Q: What does LAK on r²SCAN geometries give for an O atom (bonded to 3 In and 1 Ga at 2.02 to 2.25 Å) in amorphous InGaZnO_x (In/Ga/Zn molar ratio 3/2/1) (defect-free, melt-quenched sample 4) (remark: such values missed their lab check; a learned potential made the glass)?
A: The nuclear quadrupole coupling constant C_Q of ¹⁷O is -2.27 MHz.

Q: What does r²SCAN give for an O atom (bonded to 2 Ga and 1 Zn; 2.79 Å from the defect) at interstitial H (charge +1; as a hydroxyl; nearest metals Ga at 2.3 Å, Zn at 2.4 Å, Ga at 2.5 Å, Ga at 2.5 Å and Zn at 2.6 Å) in amorphous Ga-Zn-O with Ga:Zn = 2:1 (remark: such values missed their lab check; a learned potential made the glass)?
A: The nuclear quadrupole coupling constant C_Q of ¹⁷O is 5.00 MHz and the asymmetry parameter of the nuclear quadrupole interaction is 0.50.

Task: estimate the r²SCAN with semicore states result for an O atom (bonded to 4 Zn at 1.92 to 2.07 Å) in amorphous In-Zn-O with In:Zn = 1:3 (defect-free, melt-quenched sample 7) (remark: such values missed their lab check; a learned potential made the glass; the sign means little, as η is near 1).
Answer: nuclear quadrupole coupling constant C_Q of ¹⁷O -2.11 MHz

Task: estimate the r²SCAN result for an O atom (bonded to 3 In; 3.84 Å from the defect) at an O vacancy (charge 0; the missing O was bonded to 2 In and 1 Ga; nearest metals Ga at 1.5 Å, In at 1.8 Å, In at 2.3 Å, Ga at 3.4 Å and Ga at 3.4 Å) in amorphous In-Ga oxide (In:Ga = 1:2) (remark: such values missed their lab check; a learned potential made the glass).
Answer: nuclear quadrupole coupling constant C_Q of ¹⁷O 5.67 MHz and asymmetry parameter of the nuclear quadrupole interaction 0.65

Task: estimate the HSE06 on r²SCAN geometries result for an O atom (bonded to 4 Zn; 3.08 Å from the defect) at an O vacancy (charge 0; the missing O was bonded to 4 Zn; nearest metals Zn at 1.5 Å, Zn at 1.7 Å, Zn at 2.4 Å, Zn at 2.9 Å and Zn at 3.0 Å) in amorphous Ga-Zn-O with Ga:Zn = 1:5 (remark: such values missed their lab check; a learned potential made the glass; includes a lasting rearrangement of the glass).
Answer: nuclear quadrupole coupling constant C_Q of ¹⁷O -2.18 MHz

Q: What does HSE06 on r²SCAN geometries give for an O atom (bonded to 1 Ga and 3 Zn; 3.20 Å from the defect) at an O vacancy (charge +2; the missing O was bonded to 2 Ga and 2 Zn; nearest metals Ga at 2.2 Å, Zn at 2.4 Å, Zn at 2.5 Å, Ga at 2.6 Å and Ga at 3.2 Å) in amorphous Ga-Zn oxide (Ga:Zn = 1:1) (remark: such values missed their lab check; a learned potential made the glass)?
A: The nuclear quadrupole coupling constant C_Q of ¹⁷O is 2.51 MHz.

Task: estimate the LAK on r²SCAN geometries result for an O atom (bonded to 3 In at 2.01 to 2.14 Å) (the higher in coupling of 2 such) in amorphous In-Ga-O with In:Ga = 3:1 (defect-free, melt-quenched sample 7) (remark: such values missed their lab check; a learned potential made the glass).
Answer: nuclear quadrupole coupling constant C_Q of ¹⁷O 4.71 MHz

Q: What does LAK on r²SCAN geometries give for an O atom (bonded to 1 In and 2 Ga; 2.72 Å from the defect) at interstitial H (charge +1; as a hydroxyl; nearest metals Ga at 2.4 Å, Ga at 2.4 Å, Ga at 2.4 Å, In at 2.8 Å and In at 2.9 Å) in amorphous In-Ga-O with In:Ga = 2:1 (remark: such values missed their lab check; a learned potential made the glass)?
A: The nuclear quadrupole coupling constant C_Q of ¹⁷O is 5.15 MHz.

Task: estimate the LAK on r²SCAN geometries result for an O atom (bonded to 1 Ga and 2 Zn; 3.50 Å from the defect) at an O vacancy holding one H (charge -1; as H on metal; the missing O was bonded to 2 Ga and 1 Zn; nearest metals Ga at 1.5 Å, Ga at 1.6 Å, Zn at 2.0 Å, Ga at 3.5 Å and Zn at 3.5 Å) in amorphous InGaZnO_x (In/Ga/Zn molar ratio 1/3/2) (remark: such values missed their lab check; a learned potential made the glass; metals trap two of the electrons, and in HSE06 such forms are almost never as stable as charge +1).
Answer: nuclear quadrupole coupling constant C_Q of ¹⁷O 4.23 MHz

Task: estimate the LAK on r²SCAN geometries result for an O atom (bonded to 1 In and 3 Zn; 2.92 Å from the defect) at an O vacancy with one H 2.6 Å away (charge -1; as H on metal; the missing O was bonded to 2 In and 2 Zn; the metals nearest to the vacant site are In at 1.6 Å, In at 1.9 Å, Zn at 2.6 Å, Zn at 2.7 Å and Zn at 2.9 Å) in amorphous InGaZnO_x (In/Ga/Zn molar ratio 5/1/6) (remark: such values missed their lab check; a learned potential made the glass; it may ionize in a larger cell; metals trap two of the electrons, and in HSE06 such forms are almost never as stable as charge +1).
Answer: nuclear quadrupole coupling constant C_Q of ¹⁷O -1.67 MHz

Q: What does HSE06 on r²SCAN geometries give for an O atom (bonded to 4 Zn; 3.35 Å from the defect) at interstitial H (charge +1; as a hydroxyl; nearest metals Ga at 2.4 Å, Ga at 2.5 Å, Zn at 2.6 Å, Zn at 2.7 Å and Ga at 2.9 Å) in amorphous In-Ga-Zn oxide (In:Ga:Zn = 1:3:6) (remark: such values missed their lab check; a learned potential made the glass)?
A: The nuclear quadrupole coupling constant C_Q of ¹⁷O is 1.67 MHz.

Task: estimate the HSE06 on r²SCAN geometries result for an O atom (bonded to 1 In, 1 Ga and 1 Zn; 3.45 Å from the defect) at an O vacancy holding two H (charge +2; as one H on metal and a hydroxyl; the missing O was bonded to 1 In, 1 Ga and 1 Zn; nearest metals Ga at 2.1 Å, Zn at 2.2 Å, In at 2.7 Å, Ga at 2.8 Å and Zn at 3.1 Å) in amorphous InGaZnO_x (In/Ga/Zn molar ratio 1/4/1) (remark: such values missed their lab check; a learned potential made the glass).
Answer: nuclear quadrupole coupling constant C_Q of ¹⁷O 5.65 MHz

Task: estimate the r²SCAN result for an O atom (bonded to 2 Ga and 1 Zn; 3.31 Å from the defect) at interstitial H (charge +1; as a hydroxyl; nearest metals In at 2.6 Å, In at 2.6 Å, In at 2.6 Å, Zn at 2.7 Å and Zn at 3.0 Å) in a-InGaZnO4 obtained at a quenching rate of 3 K ps⁻¹ (remark: such values missed their lab check; a learned potential made the glass).
Answer: nuclear quadrupole coupling constant C_Q of ¹⁷O 5.13 MHz and asymmetry parameter of the nuclear quadrupole interaction 0.15

Task: estimate the r²SCAN result for an O atom (bonded to 3 In and 1 Zn; to 4 In without the defect; 3.87 Å from the defect) at interstitial H (charge +1; as a hydroxyl; nearest metals Zn at 2.5 Å, In at 2.8 Å, In at 2.9 Å, In at 2.9 Å and In at 3.0 Å) in amorphous InGaZnO_x (In/Ga/Zn molar ratio 10/1/1) (remark: such values missed their lab check; a learned potential made the glass).
Answer: nuclear quadrupole coupling constant C_Q of ¹⁷O -2.27 MHz and asymmetry parameter of the nuclear quadrupole interaction 0.40

Q: What does LAK on r²SCAN geometries give for an O atom (bonded to 2 In, 1 Ga and 1 Zn at 1.89 to 2.30 Å) in amorphous In-Ga-Zn oxide (In:Ga:Zn = 2:1:3) (defect-free, quenched sample 7) (remark: such values missed their lab check; a learned potential made the glass; the sign means little, as η is near 1)?
A: The nuclear quadrupole coupling constant C_Q of ¹⁷O is -1.17 MHz.

Q: What does r²SCAN with semicore states give for an O atom (bonded to 3 Ga at 1.82 to 2.19 Å) in amorphous Ga-Zn-O with Ga:Zn = 5:1 (defect-free, melt-quenched sample 6) (remark: such values missed their lab check; a learned potential made the glass)?
A: The nuclear quadrupole coupling constant C_Q of ¹⁷O is 3.95 MHz.